Ba6 F1 N1 Sn2(110) slab (space group Fm-3m), terminated by 2 Ba, with Ba₂Sn₂NF beneath by r²SCAN+rVV10 -> outward shift δz of outer Ba atoms with respect to mid-slab -0.17 angstrom
P1 V1 Zr1(210) slab (space group Pnma), P-terminated, with Zr beneath by r2SCAN -> outward shift δz of outer P atoms with respect to mid-slab -0.01 angstrom
H8 Mn1 N4 Na2(10-1) slab (space group P2₁/c), H-terminated, with H and Mn beneath by r2SCAN -> outward shift δz of outer H atoms with respect to mid-slab 0.22 angstrom
Al1 C1 Cl4 Cu1 O1(001) slab (space group P-1), Cl-terminated, with Cl and CuAlCO beneath by r²SCAN+rVV10 -> outward shift δz of outer Cl atoms with respect to mid-slab -1.48 angstrom
Al1 Hf3 N1(010) slab (space group Cmcm), terminated by half a plane of Al, with 2 Hf beneath by r2SCAN -> outward shift δz of outer Al atoms with respect to mid-slab 0.01 angstrom
YO(OH) (yttrium oxyhydroxide) (space group P2₁/m), (10-1) surface plane, H-terminated, with O beneath by r2SCAN -> outward shift δz of outer H atoms with respect to mid-slab 0.09 angstrom
Sn5S6 (space group C2/m), (110) surface, ending in S over Sn and S by r²SCAN+rVV10 -> outward shift δz of outer S atoms with respect to mid-slab -0.31 angstrom
As1 Cu1 Se1(100) slab (space group Pbcn), CuSe-terminated, with As beneath by r2SCAN -> outward shift δz of outer Se atoms with respect to mid-slab 0.05 angstrom, outward shift δz of outer Cu atoms with respect to mid-slab -0.46 angstrom
As1 Au2 Ba1 Sb1(100) slab (space group P2₁/m), Sb-terminated, with BaAuAs beneath by r²SCAN+rVV10 -> outward shift δz of outer Sb atoms with respect to mid-slab 0.16 angstrom
Ga1 Mg2 N4 V1(110) slab (space group Pmn2₁), Ga-terminated, with N beneath by r2SCAN -> outward shift δz of outer Ga atoms with respect to mid-slab -0.35 angstrom
cubic antiperovskite Ca₃SiO(110) slab, terminated by half a plane of Ca, with CaSiO beneath by r2SCAN (remark: The ionisation energy lies outside the usual range, so it may be wrong) -> outward shift δz of outer Ca atoms with respect to mid-slab -0.44 angstrom
CrB-type yttrium monosilicide(001) slab, YSi-terminated, with YSi beneath by r2SCAN -> outward shift δz of outer Y atoms with respect to mid-slab 0.04 angstrom, outward shift δz of outer Si atoms with respect to mid-slab 0.05 angstrom
In3 S4(111) slab (space group Fd-3m), terminated by half a plane of In, with In and 3 S beneath by r2SCAN -> outward shift δz of outer In atoms with respect to mid-slab 0.16 angstrom
Ti5Si2P2 (space group Cmce), (100) surface, ending in P over 2 Ti by r2SCAN -> outward shift δz of outer P atoms with respect to mid-slab 0.01 angstrom
In4 S2 Se3(100) slab (space group C2/m), In-terminated, with Se beneath by r²SCAN+rVV10 -> outward shift δz of outer In atoms with respect to mid-slab 0.67 angstrom
In1 Ni2 Tb2(010) slab (space group Cmmm), terminated by half a plane of In, with Tb beneath by r2SCAN -> outward shift δz of outer In atoms with respect to mid-slab -0.14 angstrom